First-principles data

TaNbRuPt (Pmmm)
functional: r2SCAN
ε2 at 3 eV excluding the intraband (Drude) term: 21
ε2 at 5 eV excluding the intraband (Drude) term: 12

Sc₄NiRu (P4/mmm)
functional: r2SCAN
ΔHf: -0.4 eV per atom

GaRuO₄ (P2₁/c)
functional: r2SCAN shifted to the HSE06 gap
index of refraction at 589 nm approximately perpendicular to the bc-plane: 3.29
index of refraction at 589 nm for light polarized 8° from the c-axis: 4.21
refractive index n along [010] at λ = 589 nm: 4.28

LiY(BH₄)₄ (P4̄2m)
functional: r2SCAN+rVV10
electron effective mass m*: 3.00 m_0

Au₄Ga₃Sn₃ (P3m1)
functional: r2SCAN
bulk modulus: 82 GPa

Sc₃Cu₂Ag₃ (P6̄2m)
functional: r2SCAN
unscreened Drude plasma energy: 3.18 eV
lowest bare plasma energy over all polarisations: 2.80 eV
lowest plasmon excitation energy: 10.88 eV
−ε′/ε″ (633 nm): 0.30
percentage of solar radiation absorbed by an opaque slab: 38 %
VLT (10 nm film): 32 %

La₂Au₃Ga (Pmm2)
functional: r2SCAN
cell volume per atom: 24 Å³/atom

C₃₂H₂₈Cl₂CuN₄ (P1̄)
functional: r2SCAN+rVV10
average net Bader charge per N atom: -1.31 e
average net Bader charge per H atom: 0.06 e
average net Bader charge per Cu atom: 1.03 e
average net Bader charge per C atom: 0.12 e
average net Bader charge per Cl atom: -0.65 e

CoPt5Cu4 (P4/mmm)
functional: r2SCAN
R at λ = 450 nm: 56 %
R at λ = 550 nm: 64 %
R at λ = 633 nm: 68 %
R at λ = 650 nm: 69 %

Mn₃Fe₄ (I4/mmm)
functional: r2SCAN
magnetization: 0.50 T
spin polarization ratio at the Fermi level: 3 %

CaLa2Mg3 (P4/mmm)
functional: r2SCAN
ε2 at 3 eV excluding the intraband (Drude) term: 8.9
ε2 at 5 eV excluding the intraband (Drude) term: 3.8

LiCe₂N₃ (Immm)
functional: r2SCAN
electric field gradient Vzz at Li: -0.37 ×10²¹ V/m²
EFG asymmetry (Li): 0.30
size of the Li NMR quadrupolar coupling CQ: 0.356 MHz
highest ν_NQR(Li): 0.180 MHz
electric field gradient Vzz at Ce: 6.53 ×10²¹ V/m²
EFG asymmetry (Ce): 0.49